Calculated properties

Crystal  Symmetry  Case  Method  Remark  Result
Al2Pd5La  I4/mmm  -  GGA-PBEsol  -  density of states within about 0.2 eV of the Fermi level 0.298 states/eV per atom; shear modulus (Hill average) 51.37 GPa; Young's modulus (Hill average) 137.3 GPa; elastic constant C11 208.7 GPa; elastic constant C12 101.3 GPa; elastic constant C13 112.5 GPa
TaHf2SSe5  Cm  freestanding sheet, 2-layer-thick film  r²SCAN+D3(BJ)  -  density of states within about 0.2 eV of the Fermi level 0.314 states/eV per atom
Pd4Pt4Fe  I4/mmm  -  DFT-LDA  -  density of states within about 0.2 eV of the Fermi level 1.157 states/eV per atom; spin polarisation near the Fermi level -7.44 %; largest spin moment on one atom 3.151 μB
ZnCuRh2Sc4  R-3m  -  HSE06 hybrid DFT  -  density of states within about 0.2 eV of the Fermi level 0.537 states/eV per atom
Ga3FeMg2(010) slab  Cmcm  8.5 Å thick film  HSE06 hybrid DFT  -  density of states within about 0.2 eV of the Fermi level 0.375 states/eV per atom
Al4Ta2Zr(101) slab  I4/mmm  4.2 Å thick film  GGA-PBEsol  -  density of states within about 0.2 eV of the Fermi level 0.912 states/eV per atom
SrSb2(010) slab  P21/m  13.0 Å thick film  r2SCAN meta-GGA  -  density of states within about 0.2 eV of the Fermi level 0.387 states/eV per atom
MoSi2-type AlAu2(101) slab  -  6.2 Å thick film  vdW-DF  -  density of states within about 0.2 eV of the Fermi level 0.350 states/eV per atom
Zn3PtSc3Si2(10-10) slab  P-62m  5.6 Å thick film  HSE12s  -  density of states within about 0.2 eV of the Fermi level 0.263 states/eV per atom
In2Au4Sb(10-11) slab  R-3m  15.6 Å thick film  N12  -  density of states within about 0.2 eV of the Fermi level 0.400 states/eV per atom
Co3Sc2Si(10-10) slab  P63/mmc  12.9 Å thick film  DFT-LDA  -  density of states within about 0.2 eV of the Fermi level 0.996 states/eV per atom
Ti3Sb(311) slab  Pm-3m  12.4 Å thick film  GGA-PBEsol  -  density of states within about 0.2 eV of the Fermi level 1.289 states/eV per atom
Al8Rh2Fe  -  slab model of the (001) surface, approximately 11 Å thick, indexed in the ordered unit cell, with In on the outermost Al sites  vdW-DF-C09  -  density of states within about 0.2 eV of the Fermi level 0.376 states/eV per atom
NiCo2Te6  P-31m  freestanding sheet, 2-layer-thick film  r2SCAN meta-GGA  -  density of states within about 0.2 eV of the Fermi level 0.380 states/eV per atom
BiGa4In(11-20) slab  P6/mmm  7.1 Å thick film  HSE06 hybrid DFT  doubtful  density of states within about 0.2 eV of the Fermi level 0.350 states/eV per atom
rhodium(IV) oxide(110) slab  Pa-3  5.1 Å thick film  GGA-PBEsol  -  density of states within about 0.2 eV of the Fermi level 0.717 states/eV per atom
Ni5Pt2(001) slab  C2/m  17.0 Å thick film  GGA-PBEsol  -  density of states within about 0.2 eV of the Fermi level 1.624 states/eV per atom; spin polarisation near the Fermi level -64.46 %; largest spin moment on one atom 0.830 μB
ReWS4  Cm  -  r²SCAN+D3(BJ)  -  density of states within about 0.2 eV of the Fermi level 0.454 states/eV per atom
SnAuYCa  F-43m  -  mBEEF  -  density of states within about 0.2 eV of the Fermi level 0.365 states/eV per atom; mean Fermi velocity 5.285 10⁵ m/s
NiRhMo2  I4/mmm  -  r2SCAN meta-GGA  -  density of states within about 0.2 eV of the Fermi level 0.892 states/eV per atom; mean Fermi velocity 3.684 10⁵ m/s
BaLa3  P4/mmm  (110) surface, 7.9 Å film  r²SCAN+SOC  -  density of states within about 0.2 eV of the Fermi level 1.666 states/eV per atom
SnZr4C2Se(11-20) slab  P-6m2  5.1 Å thick film  r2SCAN meta-GGA  -  density of states within about 0.2 eV of the Fermi level 0.539 states/eV per atom
NbTa6(100) slab  C2/m  10.3 Å thick film  GGA-PBEsol  -  density of states within about 0.2 eV of the Fermi level 1.273 states/eV per atom
plutonium(110) slab  Fddd  10.3 Å thick film  PBEsol+SOC  -  density of states within about 0.2 eV of the Fermi level 2.326 states/eV per atom